[PBEsol] CdPdCa (Pnma): density of states within about 0.4 eV of the Fermi energy = 0.419 states/eV per atom
[r2SCAN] PdS (P42/mmc), Se substituting for S, 6.25% Se: length of lattice vector a = 3.509 Å, unit cell dimension c = 6.186 Å, average bond length at the dopant site (4 nearest neighbors) = 2.411 Å, relative change in mean atomic volume = 0.975 %